Computed values

Formula & Symmetry & System & Theory & Result \\
\hline
Nb5Pt2 & I4/mmm & - & GGA-PBEsol & elastic modulus C33 311.9 GPa; elastic modulus C44 47.40 GPa; Poisson's ratio (Voigt–Reuss–Hill average) 0.379; longitudinal wave speed c_L in a polycrystal 4.855 km s⁻¹; polycrystalline transverse sound velocity 2.143 km s⁻¹; Debye temperature derived from elastic moduli 280.4 K \\
Mg2 Pt9 Ru1 & P4/mmm, tetragonal & - & GGA-PBEsol & elastic modulus C33 331.5 GPa; elastic modulus C44 120.9 GPa; Poisson's ratio (Voigt–Reuss–Hill average) 0.316; longitudinal wave speed c_L in a polycrystal 4.563 km s⁻¹; polycrystalline transverse sound velocity 2.369 km s⁻¹; Debye temperature derived from elastic moduli 321.2 K \\
Cu7 W6 & R-3m, rhombohedral & - & r²SCAN & elastic modulus C33 458.9 GPa; elastic modulus C44 98.22 GPa; Poisson's ratio (Voigt–Reuss–Hill average) 0.357; longitudinal wave speed c_L in a polycrystal 4.963 km s⁻¹; polycrystalline transverse sound velocity 2.343 km s⁻¹; Debye temperature derived from elastic moduli 331.9 K \\
SrPdGa & P-62m & - & GGA-PBEsol & elastic modulus C33 103.2 GPa; elastic modulus C44 35.03 GPa; Poisson's ratio (Voigt–Reuss–Hill average) 0.342; longitudinal wave speed c_L in a polycrystal 3.709 km s⁻¹; polycrystalline transverse sound velocity 1.819 km s⁻¹; Debye temperature derived from elastic moduli 218.7 K \\
Al4 Co5 Ni1 Ti2 & I4/mmm, tetragonal & - & GGA-PBEsol & elastic modulus C33 273.1 GPa; elastic modulus C44 111.4 GPa; Poisson's ratio (Voigt–Reuss–Hill average) 0.326; longitudinal wave speed c_L in a polycrystal 6.685 km s⁻¹; polycrystalline transverse sound velocity 3.400 km s⁻¹; Debye temperature derived from elastic moduli 497.7 K \\
Ac2 Cd1 O4 & I4/mmm, tetragonal & in the unit cell of MgAc2O4 & GGA-PBEsol & elastic modulus C33 351.6 GPa; elastic modulus C44 46.84 GPa; Poisson's ratio (Voigt–Reuss–Hill average) 0.367; longitudinal wave speed c_L in a polycrystal 5.443 km s⁻¹; polycrystalline transverse sound velocity 2.498 km s⁻¹; Debye temperature derived from elastic moduli 344.6 K \\
F1 Ir1 Se1 & P3m1, trigonal & in the unit cell of IrSF & rev-vdW-DF2 & elastic modulus C33 91.78 GPa; elastic modulus C44 35.57 GPa; Poisson's ratio (Voigt–Reuss–Hill average) 0.339 \\
Cr8 Hf2 Nb1 Ta1 & P-4m2, tetragonal & - & GGA-PBEsol & elastic modulus C33 336.5 GPa; elastic modulus C44 91.20 GPa; Poisson's ratio (Voigt–Reuss–Hill average) 0.334; longitudinal wave speed c_L in a polycrystal 5.743 km s⁻¹; polycrystalline transverse sound velocity 2.866 km s⁻¹; Debye temperature derived from elastic moduli 398.4 K \\
Ga2 Mn1 Pd1 Rh2 Ti2 & P-4m2, tetragonal & - & r²SCAN & elastic modulus C33 265.0 GPa; elastic modulus C44 111.8 GPa; Poisson's ratio (Voigt–Reuss–Hill average) 0.318; longitudinal wave speed c_L in a polycrystal 5.909 km s⁻¹; polycrystalline transverse sound velocity 3.053 km s⁻¹; Debye temperature derived from elastic moduli 424.5 K \\
Al5 Co1 Nb1 Ru5 & I-4m2, tetragonal & - & GGA-PBEsol & elastic modulus C33 365.6 GPa; elastic modulus C44 115.0 GPa; Poisson's ratio (Voigt–Reuss–Hill average) 0.281; longitudinal wave speed c_L in a polycrystal 6.730 km s⁻¹; polycrystalline transverse sound velocity 3.714 km s⁻¹; Debye temperature derived from elastic moduli 520.0 K \\
Al3 Co1 Ge2 Sc3 & P-62m, hexagonal & - & GGA-PBEsol & elastic modulus C33 202.5 GPa; elastic modulus C44 107.1 GPa; Poisson's ratio (Voigt–Reuss–Hill average) 0.191; longitudinal wave speed c_L in a polycrystal 6.896 km s⁻¹; polycrystalline transverse sound velocity 4.263 km s⁻¹; Debye temperature derived from elastic moduli 550.0 K \\
Ag2 Ga1 In1 S4 & I-42m, tetragonal & - & r²SCAN & elastic modulus C33 87.25 GPa; elastic modulus C44 22.65 GPa; Poisson's ratio (Voigt–Reuss–Hill average) 0.370; longitudinal wave speed c_L in a polycrystal 4.311 km s⁻¹; polycrystalline transverse sound velocity 1.956 km s⁻¹; Debye temperature derived from elastic moduli 231.2 K \\
In1 Sb1 Se2 Te1 & P3m1, trigonal & - & rev-vdW-DF2 & elastic modulus C33 44.02 GPa; elastic modulus C44 10.16 GPa; Poisson's ratio (Voigt–Reuss–Hill average) 0.300 \\
Mo6 Si1 Sn1 & P4/mmm, tetragonal & - & r²SCAN & elastic modulus C33 300.5 GPa; elastic modulus C44 101.6 GPa; Poisson's ratio (Voigt–Reuss–Hill average) 0.370; longitudinal wave speed c_L in a polycrystal 5.820 km s⁻¹; polycrystalline transverse sound velocity 2.641 km s⁻¹; Debye temperature derived from elastic moduli 354.2 K \\
Be1 Mg3 N2 O1 & P4/mmm, tetragonal & - & GGA-PBEsol & elastic modulus C33 321.4 GPa; elastic modulus C44 43.42 GPa; Poisson's ratio (Voigt–Reuss–Hill average) 0.267; longitudinal wave speed c_L in a polycrystal 8.816 km s⁻¹; polycrystalline transverse sound velocity 4.973 km s⁻¹; Debye temperature derived from elastic moduli 758.4 K \\
Y2Se3 & P-3m1 & - & LDA+SOC & elastic modulus C33 75.20 GPa; elastic modulus C44 41.26 GPa; Poisson's ratio (Voigt–Reuss–Hill average) 0.385; longitudinal wave speed c_L in a polycrystal 3.966 km s⁻¹; polycrystalline transverse sound velocity 1.716 km s⁻¹; Debye temperature derived from elastic moduli 197.3 K \\
C1 O1 Te1 & R3m, rhombohedral & - & HSE06+D3(BJ) & elastic modulus C33 33.88 GPa; elastic modulus C44 3.34 GPa; Poisson's ratio (Voigt–Reuss–Hill average) 0.234 \\
Mo3 Ni1 Ru2 & P-6m2, hexagonal & - & HSE & elastic modulus C33 521.4 GPa; elastic modulus C44 107.9 GPa; Poisson's ratio (Voigt–Reuss–Hill average) 0.329; longitudinal wave speed c_L in a polycrystal 6.328 km s⁻¹; polycrystalline transverse sound velocity 3.192 km s⁻¹; Debye temperature derived from elastic moduli 443.4 K \\
Mg4 S1 Te3 & R3m, rhombohedral & - & r²SCAN & elastic modulus C33 73.66 GPa; elastic modulus C44 12.34 GPa; Poisson's ratio (Voigt–Reuss–Hill average) 0.340; longitudinal wave speed c_L in a polycrystal 4.195 km s⁻¹; polycrystalline transverse sound velocity 2.068 km s⁻¹; Debye temperature derived from elastic moduli 220.8 K \\
Co1 Nb1 Si1 & R-3m, rhombohedral & - & r²SCAN & elastic modulus C33 301.5 GPa; elastic modulus C44 87.31 GPa; Poisson's ratio (Voigt–Reuss–Hill average) 0.298; longitudinal wave speed c_L in a polycrystal 6.757 km s⁻¹; polycrystalline transverse sound velocity 3.624 km s⁻¹; Debye temperature derived from elastic moduli 487.4 K \\
Ag1 Gd1 O1 S1 & P4/nmm, tetragonal & - & r²SCAN & elastic modulus C33 110.1 GPa; elastic modulus C44 26.07 GPa; highest spin magnetic moment among all atomic sites 6.917 μ_B; Poisson's ratio (Voigt–Reuss–Hill average) 0.308; longitudinal wave speed c_L in a polycrystal 4.292 km s⁻¹; polycrystalline transverse sound velocity 2.261 km s⁻¹ \\
Ca1 N2 O8 Zr1 & P-3, trigonal & - & r²SCAN & elastic modulus C33 114.3 GPa; elastic modulus C44 38.80 GPa; longitudinal wave speed c_L in a polycrystal 5.499 km s⁻¹ \\
Ba1 Cd2 Rh3 & P6/mmm, hexagonal & - & GGA-PBEsol & elastic modulus C33 232.0 GPa; elastic modulus C44 51.38 GPa; Poisson's ratio (Voigt–Reuss–Hill average) 0.312; longitudinal wave speed c_L in a polycrystal 4.304 km s⁻¹; polycrystalline transverse sound velocity 2.248 km s⁻¹; Debye temperature derived from elastic moduli 276.4 K \\
Y2AsBi & P4/mmm & - & GGA-PBEsol & elastic modulus C33 170.2 GPa; elastic modulus C44 28.15 GPa; Poisson's ratio (Voigt–Reuss–Hill average) 0.246; longitudinal wave speed c_L in a polycrystal 4.224 km s⁻¹; polycrystalline transverse sound velocity 2.452 km s⁻¹; Debye temperature derived from elastic moduli 269.6 K \\
CdMg5S6 & P3m1 & - & GGA-PBEsol & elastic modulus C33 95.14 GPa; elastic modulus C44 15.66 GPa; Poisson's ratio (Voigt–Reuss–Hill average) 0.361; longitudinal wave speed c_L in a polycrystal 5.673 km s⁻¹; polycrystalline transverse sound velocity 2.645 km s⁻¹; Debye temperature derived from elastic moduli 312.2 K \\
Ti4AlC2O & P-6m2 & on the lattice of Ti4GaC2O & GGA-PBEsol & elastic modulus C33 371.3 GPa; elastic modulus C44 136.1 GPa; Poisson's ratio (Voigt–Reuss–Hill average) 0.202; longitudinal wave speed c_L in a polycrystal 9.054 km s⁻¹; polycrystalline transverse sound velocity 5.535 km s⁻¹; Debye temperature derived from elastic moduli 805.9 K \\
In1 W3 & P4/mmm, tetragonal & - & HISS & elastic modulus C33 285.0 GPa; elastic modulus C44 145.0 GPa; Poisson's ratio (Voigt–Reuss–Hill average) 0.287; longitudinal wave speed c_L in a polycrystal 4.667 km s⁻¹; polycrystalline transverse sound velocity 2.549 km s⁻¹; Debye temperature derived from elastic moduli 329.8 K \\
Ag3 Ta2 & I4/mmm, tetragonal & - & GGA-PBEsol & elastic modulus C33 217.7 GPa; elastic modulus C44 88.06 GPa; Poisson's ratio (Voigt–Reuss–Hill average) 0.364; longitudinal wave speed c_L in a polycrystal 4.128 km s⁻¹; polycrystalline transverse sound velocity 1.908 km s⁻¹; Debye temperature derived from elastic moduli 249.8 K \\
Hf4 Mn5 W1 & P4/mmm, tetragonal & - & GGA-PBEsol & elastic modulus C33 341.7 GPa; elastic modulus C44 63.15 GPa; Poisson's ratio (Voigt–Reuss–Hill average) 0.316; longitudinal wave speed c_L in a polycrystal 4.784 km s⁻¹; polycrystalline transverse sound velocity 2.484 km s⁻¹; Debye temperature derived from elastic moduli 337.8 K \\
Sc2LiCu2 & I4/mmm & - & GGA-PBEsol & elastic modulus C33 62.89 GPa; elastic modulus C44 43.46 GPa; Poisson's ratio (Voigt–Reuss–Hill average) 0.259; longitudinal wave speed c_L in a polycrystal 4.775 km s⁻¹; polycrystalline transverse sound velocity 2.723 km s⁻¹; Debye temperature derived from elastic moduli 350.3 K \\
C1 O1 Se1 & R3m, rhombohedral & - & PBEsol+D3(BJ) & elastic modulus C33 57.96 GPa; elastic modulus C44 4.11 GPa; Poisson's ratio (Voigt–Reuss–Hill average) 0.250 \\
Ba6 Cu1 Mg1 & I4/mmm, tetragonal & - & GGA-PBEsol & elastic modulus C33 20.92 GPa; elastic modulus C44 9.24 GPa; Poisson's ratio (Voigt–Reuss–Hill average) 0.223; longitudinal wave speed c_L in a polycrystal 2.402 km s⁻¹; polycrystalline transverse sound velocity 1.435 km s⁻¹; Debye temperature derived from elastic moduli 132.2 K \\